First-principles data

* amorphous hydrogenated silicon carbide (a-SiC:H) containing 42 at.% hydrogen (Si₄₀C₄₄H₆₀ model), one CH4 molecule, at one cell's lowest site, centred 2.24 Å from the nearest atom of the undisturbed glass, closest contact H to H 2.03 Å: r2SCAN on r2SCAN+rVV10 geometries (remark: not checked against measurements; the glass is a bond-switching model) energy of solution from the gas phase (negative if energetically favourable) 0.45 eV
* an extra Ca atom in amorphous Si3N4, charge 0, mean over cells: r²SCAN (remark: a learned potential made the glass; the guest binds to a flaw of the glass in some cells) Bader charge on the calcium (Ca) atom before migration 1.57 e, total magnetisation at the starting point of the migration path 0 μB, nearest-neighbour distance of Ca in the initial state of migration 2.30 Å, initial-state strain energy of the glass matrix for migration 4.71 eV
* the bcc W(110) / 7 atomic planes of Ta-terminated rock-salt TaN(111) / bcc W(110) junction, listed from the bottom up, matched at 6:5:6 surface cells, strained by up to 1.3%, each crystal's close-packed rows turned from the last one's by 19° then 19°: r²SCAN (remark: this method missed its lab check; an idealized interface) W_adh (TaN/upper W) 5.53 J m⁻²
* clean strained Si(001)-(2×1), ε_∥ = +3.0%, reaction Ge (adatom) + Si (top layer) → Ge (top layer) + Si (adatom) (an adatom's exchange into the top layer), 2.51 nm² cell: transition-state theory on RPBE//r2SCAN+rVV10 (remark: not checked against measurements; a bare dimer is flat rather than buckled in some state; on this stretched face a flat dimer may be lower) base-10 logarithm of the rate constant (s⁻¹) at 400 °C, with the start of the path as the reference state 2.7, base-10 logarithm of the rate constant (s⁻¹) at 600 °C, with the start of the path as the reference state 5.1, base-10 logarithm of the rate constant (s⁻¹) at 800 °C, with the start of the path as the reference state 6.6, base-10 logarithm of the rate constant (s⁻¹) at 1000 °C, with the start of the path as the reference state 7.6
* Co(CO)₃(NO) on the bare molybdenum (110) surface, coverage 0.89 per nm², intact: r2SCAN+rVV10 maximum change in C–O bond length upon adsorption 0.184 Å
* Rh (space group Fm3̄m), interstitial S atom (Sᵢ), under 1 bar of S2, if no compound forms: r2SCAN+rVV10 on rescaled r2SCAN geometries (remark: not checked against measurements) log10 of the sulfur solubility (atoms per host atom) at 100 °C -22.6, log10 of the sulfur solubility (atoms per host atom) at 400 °C -14.9, log10 of the sulfur solubility (atoms per host atom) at 800 °C -11.3
* perovskite SrTiO3 with 1 Zr for Ti in 4 formula units, (001) film clamped to the lattice of SrVO3, space group P4: r2SCAN+rVV10 (remark: not checked against measurements; for one orientation of the dopants) O weight at the valence band maximum (VBM) 0.96, Ti character of the CBM 0.96
* gaseous SnCl3(NHMe), name: trichloro(methylamido)tin: ωB97M-V//ωB97X-D3(BJ) energy change of the anion on relaxation from the neutral geometry -1.47 eV
* defect complex of an oxygen vacancy and an added hydrogen atom near the a-Al₂O₃/a-In₃GaZn₂O₈ heterointerface, 0.4 Å into the amorphous In3GaZn2O8 from interface 1: HSE06 (remark: one site in one model; one charge is only metastable; the glass itself may hold the carrier; the passivant doesn't stay bonded at the defect; its depth differs with its charge; this method missed its lab check) (+3/+1) charge transition level above the VBM of amorphous In₃GaZn₂O₈ 2.74 eV
* amorphous SiO2 with 4.1 OH per nm², band of the O-H stretch of hydrogen-bonded OH bonded to Si (the 3rd highest in wavenumber of 3 such; one mode per cell) at the reacting site after the step O-H* + SiMe2(NMe2)2 → O-SiMe(NMe2)2* + CH4, 1.5 nm² cell: r2SCAN+rVV10 (remark: not checked against measurements; one small patch, and a learned potential made the glass; the product may have lower forms) IR intensity per cell from the dynamic dipole normal to the surface 490 km/mol
* Cl on O's site in amorphous In-Zn oxide (In:Zn = 1:3), Fermi level at the conduction band minimum, against ½Cl2 and ½O2: HSE06 (remark: a learned potential made the glass; not checked against measurements; the sites that gave a value needn't be typical; some sites trap no further electrons; some of its traps are shallow in r2SCAN, and may ionise in a larger cell) site-to-site standard deviation of the formation energy in charge state -1 0.81 eV
* Ta(NH)Cl* dissociation to TaNCl* + H* over ε-TaN(101̄1) with N termination: RPBE//rev-vdW-DF2 activation energy from the adsorbed reactant 0.95 eV
* hydroxylated α-Al₂O₃(0001) with a bridging OH density of 15.3 nm⁻², band of the bend of CH bonded to two C (the 6th highest in wavenumber of 7 such; one mode per cell) at the reacting site after the step O-H* + Hf(MeCp)2Me(OMe) → O-Hf(MeCp)2(OMe)* + CH4, 1.4 nm² cell: PBEsol (remark: not checked against measurements; the product may have lower forms) IR intensity per cell from the dynamic dipole normal to the surface 1.2 km/mol
* reaction WCl5(g) → W(s) + 5/2 Cl2(g): optB88-vdW//rev-vdW-DF2 (remark: this method missed its lab check, putting depositions too far uphill) reaction energy without zero-point or thermal corrections 5.25 eV, reaction free energy at 200 °C with each gas at 1 bar 4.37 eV, reaction free energy at 300 °C with each gas at 1 bar 4.20 eV, reaction free energy at 400 °C with each gas at 1 bar 4.03 eV
* one NH3 molecule on free-standing monolayer h-BN with a six-atom hole (one ring) whose 6 rim atoms each carry one H, chemisorbed: r2SCAN+rVV10 (remark: the molecule pulls one of the sheet's atoms from its place; one such state, which may not be the lowest) theoretical zone-center energy gap in a periodic sheet of 72 atoms 4.63 eV
* isolated neutral C–Cr atom pair, lowest electronic state found, spin-unrestricted: scalar-relativistic CCSD(T) (remark: unlike r2SCAN's) excess of α over β electrons at an interatomic distance of 0.5 Å 0.00